DFT results

* ruthenium in P6₃/mmc, F interstitial at the (10-11) coherent twin boundary: DFT-r2SCAN (remark: not checked against measurements) segregation energy at the lowest-energy site in the fault (negative = bound) -1.297 eV
* wurtzite-type Ga₀.₇₅Sc₀.₂₅N with boron substituted on 12.5% of the cation sites, fully relaxed, single Ga₃₀Sc₁₂B₆N₄₈ SQS, single domain: DFT-HSE06 (remark: not checked against measurements) e33 2.06 C/m2, e31 -0.45 C/m2, e15 -0.18 C/m2, e31,f -1.42 C/m2
* fragmentation of a free VI molecule into V⁺ + I⁻ by inelastic electron scattering: PBE0-D3(BJ)//ωB97X-D3(BJ) (remark: not checked against measurements) thermodynamic threshold energy at 0 K 6.82 eV
* α-gallium(III) oxide, point defect Al_Ga, neutral, defect concentration 1 × 10²⁰ cm⁻³: HSE06 (partly with r2SCAN force constants) + T-matrix and Boltzmann transport (remark: the same calculation in r2SCAN missed its lab check) average phonon-defect scattering rate at 1.5 THz due to force-constant changes only 0.028 ns⁻¹, average phonon-defect scattering rate at 2 THz due to force-constant changes only 0.13 ns⁻¹, average phonon-defect scattering rate at 3 THz due to force-constant changes only 1.5 ns⁻¹, average phonon-defect scattering rate at 4 THz due to force-constant changes only 7.4 ns⁻¹, average phonon-defect scattering rate at 6 THz due to force-constant changes only 5.3 ns⁻¹, average phonon-defect scattering rate at 8 THz due to force-constant changes only 7.3 ns⁻¹